the gas-phase reaction TaCl5(PMe3) → TaCl5 + PMe3 was studied in a collision-limit estimate on ωB97M-V//PBE0-D3(BJ) (remark: not checked against measurements), where its upper bound on log10(k∞/s⁻¹) at 200 °C equals 3.4, its upper bound on log10(k∞/s⁻¹) at 300 °C equals 5.9 and its upper bound on log10(k∞/s⁻¹) at 400 °C equals 7.7.
Within HSE, the N-for-O substitution in amorphous In-Zn oxide with 1 In to every 5 Zn (substitution at O sites coordinated to 2 In and 2 Zn, mean of 3 sites) (remark: a learned potential made the glass; not checked against measurements, and a related check on crystals missed; a single hole may be bound too weakly) is found to have a correlation energy U including structural relaxation of -0.19 eV.
a polar Pca2_1 Hf₀.₅Zr₀.₅O₂(001) slab between the (110) faces of two molybdenum electrodes shorted together (8 cation planes thick, ordered alloy, bcc Mo strained to fit the film, abrupt single-domain model, polarization counted from cubic fluorite, with Nb in place of all the outermost cations and 1/2 O added for each outermost cation at its top interface) was studied in PBEsol with a finer k-mesh on r2SCAN+rVV10 geometries (remark: not checked against measurements), where its energy difference between the two polarisation directions (upward minus downward) equals -0.64 J/m^2.
Si nitride Si-N bond cleavage by HF₂⁻ (Si(NH₂)₂F-NHSiH₃ cluster, aqueous phase) (1 M etchant, 6 more waters treated explicitly, associative channel, distinct from the lowest-lying path found) was studied in ωB97M-V/C-PCM//B3LYP-D4 (remark: this method missed its lab check; ωB97M-V's Si-N barriers are far below those from measured etch rates), where its overall free-energy barrier ΔG‡ (25 °C, largest climb from the reactants or any earlier minimum) equals 63.9 kJ/mol.
Within HSE06 on r2SCAN+rVV10 geometries, Mg/Hf co-doped rocksalt Al₀.₆₇Sc₀.₃₃N with 8.33% Mg and 8.33% Hf on the cation sites (stress-free, Al₂₄Sc₁₆Hf₄Mg₄N₄₈ SQS supercell, one configuration) (remark: not checked against measurements) is found to have a valence band offset relative to the wurtzite phase (anion-aligned) of 0.68 eV and a lowest unoccupied level relative to that of the wurtzite phase, aligned at the anions of -0.85 eV.
A Zn atom (bonded to 4 O; 3.35 Å from the defect) at interstitial H (charge +1; as a hydroxyl; nearest metals Zn at 2.5 Å, Zn at 2.6 Å, In at 2.8 Å, Zn at 2.8 Å and Zn at 2.9 Å) in amorphous InGaZnO_x (In/Ga/Zn molar ratio 1/1/2) was studied in r²SCAN (remark: not checked against measurements; a learned potential made the glass; without the cell's charged background, about 0.2 eV higher per unit of positive charge; with the core hole its sign may differ), where its initial-state Zn 1s core-level shift (CLS) from the mean Zn binding energy in the defect-free film equals 0.06 eV and its change in the atom's initial-state Zn 1s binding energy on introducing the defect equals -0.03 eV.
Within r2SCAN with HSE06 band edges, B-site La in c-BN is found to have a q_max (stable charge states) of 2 e and a lowest stable net charge of 0.00 e.
An In atom (neighbours O at 2.04, 2.06, 2.07 and 2.08 Å; nearest metal Ga at 2.93 Å; 2.25 Å from the defect) at an O vacancy (charge +1; the missing O was bonded to 3 In; nearest metals In at 2.0 Å, In at 2.2 Å, In at 2.3 Å, In at 3.1 Å and In at 3.6 Å) in amorphous InGaZnO_x (In/Ga/Zn molar ratio 10/1/1) was studied in HSE06 on r2SCAN geometries (remark: a learned potential made the glass; it may ionize in a larger cell; this form is never the stable one in HSE06), where its atomic s spin population ρs in the PAW sphere equals 0.014 electrons, its np↑ − np↓ within the atomic PAW sphere equals 0.014 electrons and its local d spin magnetization in the PAW sphere equals 0.007 electrons.
Hf(OH)₃–OHf(OH)₃ + H₃O⁺(aq) (Hf–O acid hydrolysis, HfO₂ cluster model) (hydrolytic pathway, 1 M etchant, 3 added explicit waters) was studied in r2SCAN-D4/SMD//B3LYP-D4 (remark: this method missed its lab check; the metal has fewer neighbors than in many solids, so may react far more easily than its film; the metal may hold too few waters; ωB97M-V's barriers on metals are below measured ones; forms with a further bridge, which can be much lower, were left out), where its overall free-energy barrier ΔG‡ (25 °C, largest climb from the reactants or any earlier minimum) equals 61.1 kJ/mol and its common logarithm of the transition-state theory (TST) rate per bond per second in 1 molar etchant at 25 °C equals 2.1.
Interstitial O in cubic Y2O3 [Ia-3] (charge -1, spin 1/2, about C1 symmetry, nucleus: Y with 6 O at 2.24 to 2.32 Å, 3.96 Å from the atom with the most spin) was studied in HSE (remark: this charge is never the stable one; the isotropic part lacks core polarization), where its ⁸⁹Y isotropic hyperfine coupling constant equals -0.88 MHz and its axial component b of the ⁸⁹Y hyperfine tensor (where A∥ = a + 2b) equals -0.70 MHz.
Within ωB97M-V//ωB97X-D3(BJ), dissociative electron attachment to gas-phase SnH₂(vinyl) yielding C₂H₃⁻ and neutral SnH₂ (remark: not checked against measurements) is found to have a thermochemical threshold at 0 K of 1.37 eV.
the surface reaction between WO₂Cl₂* and BH₂* giving WO₂Cl* and BH₂Cl* on tungsten (110) was studied in harmonic transition-state theory on rev-vdW-DF2 (remark: this method missed its lab check on barriers; a pose with a barely broken bond is lower; an earlier saddle may be higher), where its common logarithm of the rate constant of the forward reaction in s⁻¹ per site, at 200 °C and unit coverages equals 6.1, its common logarithm of the rate constant of the forward reaction in s⁻¹ per site, at 300 °C and unit coverages equals 7.2 and its common logarithm of the rate constant of the forward reaction in s⁻¹ per site, at 400 °C and unit coverages equals 7.9.